First-principles data

Hg2TeS (I-42d, tetragonal) | DFT (r2SCAN) | volume: 31 Å³/atom
Cr12O17 (C2, monoclinic) | r²SCAN+U | volume: 10 Å³/atom
Cu3TaTe3S (R3m, rhombohedral) | r²SCAN+rVV10 | volume: 24 Å³/atom
AgUS3 (C2/m, monoclinic) | DFT (r2SCAN) | volume: 25 Å³/atom
Lu3Se4 (C2/m, monoclinic) | r²SCAN+rVV10 | volume: 25 Å³/atom
GaAl2Si2As3 (R3m, rhombohedral) | r²SCAN+rVV10 | volume: 22 Å³/atom
NiMnO3 (Pnma, orthorhombic) | r²SCAN+U | volume: 9 Å³/atom
Rb4PbTiO6 (Amm2) | r²SCAN+U | volume: 19 Å³/atom
YAsO3 (P41212) | r²SCAN+rVV10 | volume: 14 Å³/atom
Sc12Hf4N15 (Im-3m, cubic) | DFT (r2SCAN) | volume: 12 Å³/atom
AgNbSe3 (Pnma, orthorhombic) | r²SCAN+rVV10 | volume: 25 Å³/atom
Cs2RbInBiAs (Ima2, orthorhombic) | r²SCAN+rVV10 | volume: 42 Å³/atom